## cubic Ba$_{2}$O$_{6}$TiZr (space group Fm-3m), ε_[001] = +3%, uniaxial
r2SCAN meta-GGA results
conduction-band effective mass: 0.63 m_0